According to LDA, Ba2Hf7Se16 (R-3, rhombohedral) has an orientationally averaged effective hole mass (harmonic average) of 0.995 m_0.
According to mBJ, MgCd2Zn3O6 (Cm, monoclinic) (+3.6% biaxial strain in the (100) plane) has an orientationally averaged effective hole mass (harmonic average) of 1.329 m_0.
At the PBEsol level, MgCdZn2O4 (Pm, monoclinic) shows an orientationally averaged effective hole mass (harmonic average) of 0.485 m_0.
According to PBE+D3, orthorhombic tridymite (SiO2) (C2221, orthorhombic) (+2% uniaxial strain along [010]) (remark: doubtful) has an orientationally averaged effective hole mass (harmonic average) of 2.738 m_0.
At the PBEsol level, rock-salt SrSe (Fm-3m) (+2% biaxial strain in the (001) plane) shows an orientationally averaged effective hole mass (harmonic average) of 0.411 m_0, an energy relative to the unstrained structure of 7.821 meV/atom and a mean in-plane stress σ_∥ (positive = tensile) of 2.056 GPa.
According to PBEsol, BaAl2TiO6 (P4/mmm, tetragonal) has an orientationally averaged effective hole mass (harmonic average) of 1.686 m_0.
According to PBEsol, Mg6ZnO7 (R-3m, rhombohedral) (-1.5% biaxial strain in the (10-10) plane) has an orientationally averaged effective hole mass (harmonic average) of 1.661 m_0, an energy relative to the unstrained structure of 5.279 meV/atom and a mean in-plane stress σ_∥ (positive = tensile) of -5.930 GPa.
At the AM05 level, HfSiC2 (R3m) (remark: doubtful) shows an orientationally averaged effective hole mass (harmonic average) of 1.213 m_0.
According to PBEsol, Mg2Hg3S4Se (R3m, rhombohedral) has an orientationally averaged effective hole mass (harmonic average) of 0.198 m_0.
At the LAK level, ordered MgS0.2Te0.8 (R3m, rhombohedral) shows an orientationally averaged effective hole mass (harmonic average) of 0.564 m_0.
According to LDA, alpha-Ga4GeO8 (C2/m, monoclinic) (+6.75% shear strain between [010] and [001]) has an orientationally averaged effective hole mass (harmonic average) of 2.954 m_0.
According to r²SCAN, NaTaN2 (R-3m, rhombohedral) (on the lattice of CuTaN2) has an orientationally averaged effective hole mass (harmonic average) of 0.855 m_0.
According to GFN1-xTB (tight binding), a nanosheet of WMoS2Se2 (remark: doubtful) has an orientationally averaged effective hole mass (harmonic average) of 0.870 m_0.
According to PBEsol, PbAl2HfO6 (I-42m, tetragonal) has an orientationally averaged effective hole mass (harmonic average) of 0.740 m_0.
At the AM05 level, ordered Ge1.5Si1.5N4 (C2, monoclinic) (remark: doubtful) shows an orientationally averaged effective hole mass (harmonic average) of 1.367 m_0.
According to LDA, moschelite (HgI) (I4/mmm) (+1.5% uniaxial strain along [100], other dimensions held) (remark: doubtful) has an orientationally averaged effective hole mass (harmonic average) of 0.376 m_0.
At the r²SCAN level, PbCdS2 (P3m1, trigonal) (at 4 GPa) shows an orientationally averaged effective hole mass (harmonic average) of 0.621 m_0.
At the rev-vdW-DF2 level, Sn2ZrTiO6 (Pmm2) (-3% uniaxial strain along [010]) (remark: doubtful) shows an orientationally averaged effective hole mass (harmonic average) of 0.476 m_0.
At the PBE level, SnGeSi4N8 (R3m, rhombohedral) (remark: doubtful) shows an orientationally averaged effective hole mass (harmonic average) of 1.221 m_0.
According to LDA, BaSrZr2O6 (Pmm2) (remark: doubtful) has an orientationally averaged effective hole mass (harmonic average) of 1.582 m_0.
At the RPBE level, Mg2TiGeO6 (R3, rhombohedral) (remark: doubtful) shows an orientationally averaged effective hole mass (harmonic average) of 4.508 m_0.
At the RPBE level, a nanosheet of Cd3ICl5 (remark: doubtful) shows an orientationally averaged effective hole mass (harmonic average) of 3.048 m_0.
According to vdW-DF-cx, SnTi3N4Cl4 (Cmm2, orthorhombic) (remark: doubtful) has an orientationally averaged effective hole mass (harmonic average) of 0.546 m_0.
According to RPBE, MgCdZn3Se5 (R3m, rhombohedral) (on the lattice of MgCdZn3S5) has an orientationally averaged effective hole mass (harmonic average) of 0.445 m_0.